Computed values

monoclinic RhSbO4 in P21/c, #14 | DFT (r2SCAN) | G-modulus: 70.4 GPa | Young modulus: 191 GPa | Poisson's ratio (μ): 0.36 | density: 7.14 g cm⁻³ | incompressibility K: 217 GPa | universal anisotropy index (5G_V/GR + KV/KR − 6): 21